| Crystal | Symmetry | Case | Functional | Remark | Photon energy at which absorption reaches 1 per μm [eV] |
|---|---|---|---|---|---|
| monoclinic Pt5Hf4SnS20 | #12 | gap: G0W0, wavelength: 1310, thickness: 500 | r2SCAN+rVV10 with independent particles and G0W0's gap, where absorption reaches 1 per μm | by direct transitions alone, 0.27 eV above the indirect gap | 2.31 |
| orthorhombic Na3Cu3SeS2 | #59 | - | r2SCAN+rVV10 with independent particles and HSE06's gap, where absorption reaches 1 per μm | - | 1.55 |
| tetragonal LaMg2NbN4 | #121 | - | r2SCAN with independent particles and HSE06's gap, where absorption reaches 1 per μm | by direct transitions alone, 0.22 eV above the indirect gap | 3.89 |
| monoclinic Y2Zr3Pt6Sb6 | #8 | - | r2SCAN with independent particles and HSE06's gap, where absorption reaches 1 per μm | by direct transitions alone, 0.48 eV above the indirect gap | 1.52 |
| orthorhombic NdAsSe | #38 | gap: HSE06, wavelength: 589, thickness: 500 | r2SCAN+rVV10 with independent particles and HSE06's gap, where absorption reaches 1 per μm | 0.64 eV above the gap | 1.14 |
| trigonal LiGaSi2SeS | #164 | - | r2SCAN+rVV10 with independent particles and HSE06's gap, where absorption reaches 1 per μm | 0.94 eV above the gap | 2.48 |
| tetragonal ordered BeGe0.5Si0.5N2 | #82 | - | r2SCAN with independent particles and HSE06's gap, where absorption reaches 1 per μm | by direct transitions alone, 1.12 eV above the indirect gap | 5.84 |
| trigonal Mn2PtO6 | #162 | gap: own, wavelength: 589, thickness: 500 | r2SCAN+U with independent particles and r2SCAN+U's gap, where absorption reaches 1 per μm | - | 1.27 |
| trigonal CsSbP2S6 | #143 | - | an independent-particle absorption spectrum (r2SCAN+rVV10, shifted to HSE06's gap) | by direct transitions alone, 0.45 eV above the indirect gap | 2.94 |
| trigonal GaAsHBr | #156 | - | r2SCAN with independent particles and HSE06's gap, where absorption reaches 1 per μm | - | 2.06 |
| Ba6PdTi2O11 | Immm | gap: HSE06, wavelength: 589, thickness: 500 | r2SCAN with independent particles and HSE06's gap, where absorption reaches 1 per μm | by direct transitions alone, 1.22 eV above the indirect gap | 3.12 |
| Cu4Mg2HfTiO8 | C2 | gap: HSE06, wavelength: 589, thickness: 500 | r2SCAN with independent particles and HSE06's gap, where absorption reaches 1 per μm | by direct transitions alone, 0.08 eV above the indirect gap | 2.94 |
| trigonal CrTiTaO6 | #149 | gap: HSE06, wavelength: 193, thickness: 500 | r2SCAN with independent particles and HSE06's gap, where absorption reaches 1 per μm | by direct transitions alone, 0.07 eV above the indirect gap | 3.65 |
| triclinic ordered Mg1.5Cd0.5Zn2Si3As6S | #1 | gap: own, wavelength: 589, thickness: 500 | r2SCAN with independent particles and r2SCANh's gap, where absorption reaches 1 per μm | by direct transitions alone, 0.14 eV above the indirect gap | 2.53 |
| Sn4W7S14Cl8 | P3 | - | r2SCAN+rVV10 with independent particles and HSE06's gap, where absorption reaches 1 per μm | by direct transitions alone, 0.10 eV above the indirect gap | 2.29 |
| Cs3Nb3MoTe8 | P63/mmc | - | r2SCAN+rVV10 with independent particles and HSE06's gap, where absorption reaches 1 per μm | 0.42 eV above the gap | 1.34 |
| α-mercurous molybdate | #15 | - | r2SCAN with independent particles and HSE06's gap, where absorption reaches 1 per μm | by direct transitions alone, 0.12 eV above the indirect gap | 2.78 |
| monoclinic germanium selenide (GeSe) | #12 | - | r2SCAN with independent particles and HSE06's gap, where absorption reaches 1 per μm | by direct transitions alone, 0.75 eV above the indirect gap | 1.63 |
| monoclinic La5W2O12 | #12 | - | r2SCAN+U with independent particles and r2SCAN+U's gap, where absorption reaches 1 per μm | 0.38 eV above the gap | 1.40 |
| monoclinic LiPr2FeO6 | #14 | gap: own, wavelength: 633, thickness: 200 | r2SCAN with independent particles and r2SCAN's gap, where absorption reaches 1 per μm | by direct transitions alone, 0.13 eV above the indirect gap | 1.64 |
| c-boron arsenide | - | - | an independent-particle absorption spectrum (r2SCAN, shifted to G0W0's gap) | by direct transitions alone, 2.24 eV above the indirect gap | 4.30 |
| Sr2AgCuO4 | C2/m | - | r2SCAN+U with independent particles and r2SCAN+U's gap, where absorption reaches 1 per μm | by direct transitions alone, 0.03 eV above the indirect gap | 0.56 |
| orthorhombic CaNb2O4 | #57 | - | r2SCAN+rVV10 with independent particles and HSE06's gap, where absorption reaches 1 per μm | by direct transitions alone, 0.22 eV above the indirect gap | 2.38 |
| YZr3Pt4Sn3Sb | P-43m | - | r2SCAN with independent particles and HSE06's gap, where absorption reaches 1 per μm | 0.45 eV above the gap | 1.76 |